Simulation summary

With r²SCAN+rVV10, we obtain for In/Y co-doped rocksalt AlN with 8.33% In and 8.33% Y on the cation sites (stress-free, one quasi-random Al40In4Y4N48 cell) an effective coordination number of Al of 5.7, a mean bond length at Al sites of 2.053 Å, an effective coordination number of Y of 5.9, a mean bond length at Y sites of 2.248 Å, an effective coordination number of In of 5.8 and a mean bond length at In sites of 2.195 Å.

With r²SCAN+rVV10, we obtain for t-Hf0.25Zr0.75O2:Al (P42/nmc) with 6.25% Al on the cation sublattice and 1.56% charge-compensating V_O on the O sublattice (stress-free, one quasi-random Zr23Hf7Al2O63 cell) an effective coordination number of Al of 4.0, a mean bond length at Al sites of 1.824 Å, an effective coordination number of Zr of 6.5, a mean bond length at Zr sites of 2.144 Å, an effective coordination number of Hf of 6.3 and a mean bond length at Hf sites of 2.119 Å.